crystal	space group	system	theory	remark	result
bixbyite diindium trioxide	Ia-3, #206	vacancy–tin complex (VO–SnIn), on the In site with 6 O neighbours at a mean 2.19 Å, net spin 0 μB at charge +3 and 1 μB at charge +2	HSE06	one charge is never the lowest (negative U); the pair isn't bound at some charges; such energies were too low in their lab check	vertical optical ionization energy, electron to the conduction band, initial charge state +2 0.98 eV
cubic yttrium sesquioxide	Ia-3, #206	calcium replacing yttrium (CaY), on the Y site with 6 O neighbours at a mean 2.28 Å, net spin 1 μB at charge 0 and 0 μB at charge -1	HSE06	the same atoms are lower as another defect; the host also self-traps holes; such energies were too low in their lab check	vertical photoionization energy for hole emission from charge state 0 1.87 eV
monoclinic ZrO2	P21/c	Ba on Zr's site, net spin 1 μB at charge +1 and 0 μB at charge 0	DD-r²SCAN	the same atoms are lower as another defect; the host also self-traps holes; such values missed their lab check	vertical photoionization energy for hole emission from charge state +1 2.60 eV
HfZrO4	Pc	vacancy of O next to a vacancy of Zr, on the O site with 1 Hf + 2 Zr neighbours at a mean 2.11 Å, net spin 1 μB at charge +1 and 0 μB at charge 0, in a metastable form at charge +1	r2SCAN	the host also self-traps holes; such energies were too low in their lab check	vertical photoionization energy for hole emission from charge state +1 1.46 eV
monoclinic hafnium(IV) oxide	P2_1/c, #14	hydrogen–indium complex (H_i–In_Hf), net spin 0 μB at charge 0 and 1 μB at charge -1	DD-r²SCAN	one charge is never the lowest (negative U); such values missed their lab check	vertical optical ionization energy, electron to the conduction band, initial charge state -1 1.57 eV
anatase titanium(IV) oxide	I4_1/amd, #141	nickel replacing titanium (NiTi), net spin 1 μB at charge +1 and 0 μB at charge 0	DD-r²SCAN	the same atoms are lower as another defect; a lower electronic state was found; the host also self-traps holes; such values missed their lab check	vertical photoionization energy for hole emission from charge state +1 2.41 eV
alpha-quartz SiO2	P3221	B on Si's site next to interstitial Cu, net spin 1 μB at charge -1 and 0 μB at charge -2, in a metastable form at charge -2	r2SCAN	one charge is never the lowest (negative U); such energies were too low in their lab check	vertical optical ionization energy, electron to the conduction band, initial charge state -2 2.38 eV; vertical luminescence energy for valence-band hole capture, initial defect charge -2 4.22 eV
zincblende gallium monophosphide	-	arsenic replacing gallium (AsGa), net spin 0 μB at charge 0 and 1 μB at charge -1	DD-r²SCAN	such values missed their lab check	vertical optical ionization energy, electron to the conduction band, initial charge state -1 0.90 eV; vertical luminescence energy for valence-band hole capture, initial defect charge -1 1.46 eV